DFT results

Within HSE06+D3(BJ), Hf3TiSe8 in P-3m1 is found to have a computed max. energy gap near EF of 0.695 eV and a computed energy gap between occupied and unoccupied states of 0.695 eV.